First-principles data

GW (G0W0@r2SCAN) gives Mg2Ca4Sb2S3 in P-3m1 (start: r²SCAN) a calculated band gap of 2.16 eV.
DFT (r2SCAN) gives the (101) face of Pt5Sb3 in Pbam (remark: perhaps lowered by a distortion) a specific surface energy of 0.59 J m-2.
DFT (r2SCAN) predicts that Zr2Ge3 in Pmmn has a crystal density of 7.17 g/cm3, an energy relative to competing phases of 32 meV atom⁻¹, a cohesive energy per atom of 5.30 eV/atom and a D(E_F) of 0.31 per eV per atom.
DFT (r2SCAN) predicts that the (110) surface of Sr2RhH6 in Fm-3m has a specific surface energy of 0.62 J m-2.
DFT (r2SCAN) predicts that TaTiC2 in R-3m has a net magnetization of 0.00 Bohr magnetons per atom.
r2SCAN+U gives W3FeLi2O12 in P-1 a net magnetization of 0.00 Bohr magnetons per atom.
derived from HSE06, and from the study of self-trapping (r2SCAN, with the carrier's self-interaction removed) predicts that Ca12Te4O25 in P1 has a calculated E_g − STH level depth of 2.09 eV.
hybrid DFT (HSE06) predicts that Zn2HgMg2S5 in C2 has a calculated band gap of 3.04 eV.
hybrid DFT (HSE06) gives BaHgTe2 in I4/mcm a calculated smallest direct gap of 1.42 eV.
r2SCAN+rVV10 predicts that NbScBa3O6Br in P4/nmm has a bulk modulus K of 83 GPa.
DFT (r2SCAN) gives Zr2N2Te in C2/c a crystal density of 5.87 g/cm3, an energy relative to competing phases of -61 meV atom⁻¹ and a cohesive energy per atom of 6.29 eV/atom.
DFT (r2SCAN) predicts that the (11-1) surface of Hf32O15N32 in P1 has a specific surface energy of 1.49 J m-2.